orthorhombic Cu₂WS₂Se₂ (space group Fmm2) / MACE-MPA-0+D3(BJ) (machine-learned potential) (remark: without LO-TO splitting) / top optical phonon: 403 cm⁻¹
CoNiAl2 (space group I4/mmm) / PET-OMat-S (machine-learned potential) (remark: without LO-TO splitting) / top optical phonon: 361 cm⁻¹
monoclinic Bi₂InSbTe₆ (space group Pm) / PET-OMAD-S+D3(BJ) (machine-learned potential) (remark: without LO-TO splitting) / top optical phonon: 156 cm⁻¹
rhombohedral ordered YSc₀.₅In₀.₅N₂ (space group R3̄m) / SevenNet-l3i5 (machine-learned potential) (remark: without LO-TO splitting) / top optical phonon: 586 cm⁻¹
trigonal HgTiN₂ (space group P3m1) / AM05 (remark: without LO-TO splitting) / top optical phonon: 824 cm⁻¹
monoclinic ordered Ga₀.₈Al₀.₂As (space group Cm) / PBE (remark: without LO-TO splitting) / top optical phonon: 348 cm⁻¹
monoclinic ordered Zr₀.₅Ti₀.₅Ge₀.₅Si₁.₅ (space group C2) / PET-MAD-S 1.6 (machine-learned potential) (remark: without LO-TO splitting) / top optical phonon: 386 cm⁻¹
tetragonal CoAgAl₂ (space group P4/mmm) / PBEsol (remark: without LO-TO splitting) / top optical phonon: 354 cm⁻¹
monoclinic CoAl₂ (space group P2/m) / MACE-MPA-0 (machine-learned potential) (remark: without LO-TO splitting) / top optical phonon: 405 cm⁻¹
monoclinic ordered Mg₀.₂₅Cd₀.₂₅Zn₀.₅Te (space group Cm) / MACE-MPA-0 (machine-learned potential) (remark: without LO-TO splitting) / top optical phonon: 241 cm⁻¹
tetragonal VTaC₂ (space group P4/mmm) / PBE (remark: without LO-TO splitting) / top optical phonon: 678 cm⁻¹
rhombohedral Sn₂CGe (space group R3m) / MACE-MPA-0 (machine-learned potential) (remark: without LO-TO splitting) / top optical phonon: 474 cm⁻¹
monoclinic FePtSi₂ (space group P2₁) / PBEsol (remark: without LO-TO splitting) / top optical phonon: 387 cm⁻¹
rhombohedral ScInO₃ (space group R3̄) / r²SCAN+rVV10 (remark: without LO-TO splitting) / top optical phonon: 638 cm⁻¹
monoclinic ordered Sn₀.₅Si₀.₅O₂ (space group C2) / PBE (remark: without LO-TO splitting) / top optical phonon: 1088 cm⁻¹
monoclinic ordered In₀.₇₅Ga₀.₂₅Te₀.₅Se₀.₅ (space group C2) / PBEsol (remark: without LO-TO splitting) / top optical phonon: 238 cm⁻¹
trigonal Ge₂SbAuTe₅ (space group P3m1) / SevenNet-0 (machine-learned potential) (remark: without LO-TO splitting) / top optical phonon: 162 cm⁻¹
trigonal ordered Sn₀.₅Si₀.₅C (space group P3m1) / PET-OMat-S (machine-learned potential) (remark: without LO-TO splitting) / top optical phonon: 826 cm⁻¹
monoclinic BiSbSeTe₂ (space group C2/m) / PET-MAD-S 1.6+D3(BJ) (machine-learned potential) (remark: without LO-TO splitting) / top optical phonon: 174 cm⁻¹
hexagonal MoPb₂ (space group P6₄22) / MACE-MPA-0 (machine-learned potential) (remark: without LO-TO splitting) / top optical phonon: 130 cm⁻¹
TaPO (space group P21/c) / PBE (remark: without LO-TO splitting) / top optical phonon: 623 cm⁻¹
rhombohedral ordered Mg₀.₅Zn₀.₅Se (space group R3m) / PET-OMAD-S+D3(BJ) (machine-learned potential) (remark: without LO-TO splitting) / top optical phonon: 306 cm⁻¹
cubic ordered Ta₀.₂₅Nb₀.₇₅ (space group Fm3̄m) / PBE (remark: without LO-TO splitting) / top optical phonon: 204 cm⁻¹
rhombohedral ZnSiN₂ (space group R3m) / PET-OMAD-S (machine-learned potential) (remark: without LO-TO splitting) / top optical phonon: 1009 cm⁻¹